Computed values

HfAgZn14 in #38, neutral point defect V_{Zn} (next to 12 Zn), relative to the pure elements, supercell of 32 atoms; r²SCAN; formation energy E_f 0.5 eV
CaFe4Al8 in C2/m, neutral B interstitial, 26-atom cell, from the pure elements; MACE-MPA-0 (machine-learned potential); formation energy E_f 1.6 eV
AuAg2Sn in #123, neutral point defect Ag_{Au}, relative to the pure elements, supercell of 32 atoms; mBEEF (remark: doubtful: it includes the strain energy of another functional's geometry); formation energy E_f 0.2 eV
BaAlBO3F2 in #176, neutral point defect V_{B}, relative to the pure elements, supercell of 48 atoms; r2SCAN+rVV10; formation energy E_f 12.0 eV